Simulation summary

According to r2SCAN+rVV10, ZrSeS (P3m1, #156) (at 600 kelvin) has a median group velocity of heat-carrying phonons along the direction of highest thermal conductivity of 2.5 km s⁻¹ and a median relaxation time τ of the heat carriers in the direction of maximum thermal conductivity of 7.2 ps.
At the DFT-r2SCAN level, AgZnIrF6 (P-31c, #163) (at 300 kelvin) shows a median group velocity of heat-carrying phonons along the direction of highest thermal conductivity of 1.3 km s⁻¹ and a median relaxation time τ of the heat carriers in the direction of maximum thermal conductivity of 4.7 ps.
At the r2SCAN+rVV10 level, MoTe2 (P-6m2, #187) (at 600 kelvin) shows a median group velocity of heat-carrying phonons along the direction of highest thermal conductivity of 1.9 km s⁻¹ and a median relaxation time τ of the heat carriers in the direction of maximum thermal conductivity of 17 ps.
According to DFT-r2SCAN, Sm2O2Te (I4/mmm, #139) (at 300 kelvin) has a median heat-carrier speed in the least thermally conductive direction of 2.0 km s⁻¹ and a median relaxation time of heat-carrying phonons along the lowest-κ direction of 12 ps.